First-principles data

With r²SCAN+rVV10, we obtain for RbCs3H4 [No. 139] an EFG V_zz (Rb) of -2.13 ×10²¹ V/m², an asymmetry parameter of the electric field gradient at Rb of 0.00, an abs(C_Q) for Rb of 6.88 MHz and a highest Rb NQR frequency of 3.44 MHz. Calculations on VCoPd6 [P4/mmm] with DFT (r2SCAN) yield an EFG V_zz (V) of 0.85 ×10²¹ V/m², an asymmetry parameter of the electric field gradient at V of 0.00, an abs(C_Q) for V of 1.06 MHz, a highest V NQR frequency of 0.228 MHz, an EFG V_zz (Co) of -4.72 ×10²¹ V/m² and an asymmetry parameter of the electric field gradient at Co of 0.00. Calculations on In2Sr3O5Br2 [No. 139] with r²SCAN+rVV10 yield an EFG V_zz (In) of 9.16 ×10²¹ V/m², an asymmetry parameter of the electric field gradient at In of 0.00, an abs(C_Q) for In of 171 MHz, a highest In NQR frequency of 28.5 MHz, an EFG V_zz (Br) of 3.83 ×10²¹ V/m² and an asymmetry parameter of the electric field gradient at Br of 0.00. Calculations on MoNiGa [Imma] with DFT (r2SCAN) yield an EFG V_zz (Mo) of 2.92 ×10²¹ V/m², an asymmetry parameter of the electric field gradient at Mo of 0.03, an abs(C_Q) for Mo of 1.55 MHz, a highest Mo NQR frequency of 0.466 MHz, an EFG V_zz (Ni) of -2.57 ×10²¹ V/m² and an asymmetry parameter of the electric field gradient at Ni of 0.28. Calculations on ZnCu2GeSe2S2 [No. 31] with DFT (r2SCAN) yield an EFG V_zz (Cu) of 2.20 ×10²¹ V/m², an asymmetry parameter of the electric field gradient at Cu of 0.85, an abs(C_Q) for Cu of 11.7 MHz, a highest Cu NQR frequency of 6.50 MHz, an EFG V_zz (Zn) of -1.23 ×10²¹ V/m² and an asymmetry parameter of the electric field gradient at Zn of 0.25. With DFT (r2SCAN), we obtain for ZnCoLa3 [No. 12] an EFG V_zz (Co) of -9.33 ×10²¹ V/m², an asymmetry parameter of the electric field gradient at Co of 0.40, an abs(C_Q) for Co of 94.8 MHz, a highest Co NQR frequency of 20.0 MHz, an EFG V_zz (Zn) of 2.25 ×10²¹ V/m² and an asymmetry parameter of the electric field gradient at Zn of 0.28. With DFT (r2SCAN), we obtain for Rh4Mg3Y [No. 123] an EFG V_zz (Y) of 0.32 ×10²¹ V/m², an asymmetry parameter of the electric field gradient at Y of 0.00, an EFG V_zz (Rh) of -3.08 ×10²¹ V/m² and an asymmetry parameter of the electric field gradient at Rh of 0.58. With DFT (r2SCAN), we obtain for Ag2RaGeS4 [No. 121] an EFG V_zz (Ag) of 10.7 ×10²¹ V/m², an asymmetry parameter of the electric field gradient at Ag of 0.00, an EFG V_zz (Ra) of -3.13 ×10²¹ V/m², an asymmetry parameter of the electric field gradient at Ra of 0.00, an EFG V_zz (Ge) of 0.59 ×10²¹ V/m² and an asymmetry parameter of the electric field gradient at Ge of 0.00. With DFT (r2SCAN), we obtain for In4Pd2Y5 [No. 55] an EFG V_zz (Pd) of 12.6 ×10²¹ V/m², an asymmetry parameter of the electric field gradient at Pd of 0.42, an abs(C_Q) for Pd of 202 MHz and a highest Pd NQR frequency of 58.6 MHz. With r²SCAN+rVV10, we obtain for Nb3SiTe6 [Pnma] an EFG V_zz (Si) of -6.81 ×10²¹ V/m² and an asymmetry parameter of the electric field gradient at Si of 0.58. Calculations on RhPb2LiO6 [No. 14] with DFT (r2SCAN) yield an EFG V_zz (Rh) of -2.62 ×10²¹ V/m² and an asymmetry parameter of the electric field gradient at Rh of 0.93. With r²SCAN+rVV10, we obtain for C30H37NO6 [P1] an EFG V_zz (N) of -11.2 ×10²¹ V/m², an asymmetry parameter of the electric field gradient at N of 0.18, an abs(C_Q) for N of 5.55 MHz and a highest N NQR frequency of 4.41 MHz. With DFT (r2SCAN), we obtain for InTc3O12 [R3c] an EFG V_zz (In) of -1.08 ×10²¹ V/m², an asymmetry parameter of the electric field gradient at In of 0.00, an abs(C_Q) for In of 20.2 MHz, a highest In NQR frequency of 3.37 MHz, an EFG V_zz (Tc) of -2.93 ×10²¹ V/m² and an asymmetry parameter of the electric field gradient at Tc of 0.29. Calculations on Ga3Au2Y2 [No. 12] with DFT (r2SCAN) yield an EFG V_zz (Y) of 1.62 ×10²¹ V/m² and an asymmetry parameter of the electric field gradient at Y of 0.61. Calculations on Ru6V5Si [No. 10] with DFT (r2SCAN) yield an EFG V_zz (Si) of -0.96 ×10²¹ V/m² and an asymmetry parameter of the electric field gradient at Si of 0.75. With DFT (r2SCAN), we obtain for RaSr3Zr4O12 [Amm2] an EFG V_zz (Ra) of -1.65 ×10²¹ V/m², an asymmetry parameter of the electric field gradient at Ra of 0.18, an EFG V_zz (Zr) of -1.36 ×10²¹ V/m², an asymmetry parameter of the electric field gradient at Zr of 0.40, an abs(C_Q) for Zr of 5.77 MHz and a highest Zr NQR frequency of 1.68 MHz. Calculations on ZnLaSbO [No. 129] with DFT (r2SCAN) yield an EFG V_zz (La) of 12.0 ×10²¹ V/m², an asymmetry parameter of the electric field gradient at La of 0.00, an abs(C_Q) for La of 59.5 MHz, a highest La NQR frequency of 12.8 MHz, an EFG V_zz (Zn) of -1.19 ×10²¹ V/m² and an asymmetry parameter of the electric field gradient at Zn of 0.00. Calculations on UNaKF6 [No. 147] with r²SCAN+U yield an EFG V_zz (K) of -0.60 ×10²¹ V/m², an asymmetry parameter of the electric field gradient at K of 0.00, an abs(C_Q) for K of 0.878 MHz, a highest K NQR frequency of 0.439 MHz, an EFG V_zz (Na) of 1.62 ×10²¹ V/m² and an asymmetry parameter of the electric field gradient at Na of 0.00. Calculations on Ir2MnHf3 [No. 123] with DFT (r2SCAN) yield an EFG V_zz (Mn) of 2.00 ×10²¹ V/m², an asymmetry parameter of the electric field gradient at Mn of 0.00, an abs(C_Q) for Mn of 16.0 MHz and a highest Mn NQR frequency of 4.79 MHz. Calculations on CuNi5Sc6 [No. 65] with DFT (r2SCAN) yield an EFG V_zz (Cu) of -0.22 ×10²¹ V/m², an asymmetry parameter of the electric field gradient at Cu of 0.55, an abs(C_Q) for Cu of 1.15 MHz and a highest Cu NQR frequency of 0.605 MHz. Calculations on VCsH2Br8 [No. 2] with r²SCAN+rVV10 yield an EFG V_zz (Cs) of -2.59 ×10²¹ V/m², an asymmetry parameter of the electric field gradient at Cs of 0.38, an abs(C_Q) for Cs of 0.214 MHz, a highest Cs NQR frequency of 0.045 MHz, an EFG V_zz (V) of 1.99 ×10²¹ V/m² and an asymmetry parameter of the electric field gradient at V of 0.75. Calculations on CrCaBaF7 [No. 13] with r²SCAN+U yield an EFG V_zz (Ba) of 7.56 ×10²¹ V/m², an asymmetry parameter of the electric field gradient at Ba of 0.54, an abs(C_Q) for Ba of 43.1 MHz, a highest Ba NQR frequency of 22.6 MHz, an EFG V_zz (Cr) of -0.72 ×10²¹ V/m² and an asymmetry parameter of the electric field gradient at Cr of 0.82. With r²SCAN+U, we obtain for CoCd2SrF8 [No. 10] an EFG V_zz (Sr) of -0.75 ×10²¹ V/m², an asymmetry parameter of the electric field gradient at Sr of 0.56, an abs(C_Q) for Sr of 5.50 MHz, a highest Sr NQR frequency of 0.894 MHz, an EFG V_zz (Cd) of 2.05 ×10²¹ V/m² and an asymmetry parameter of the electric field gradient at Cd of 0.35. Calculations on PuCeKS4 [No. 74] with r²SCAN+rVV10 yield an EFG V_zz (K) of -0.22 ×10²¹ V/m², an asymmetry parameter of the electric field gradient at K of 0.16, an abs(C_Q) for K of 0.325 MHz and a highest K NQR frequency of 0.163 MHz.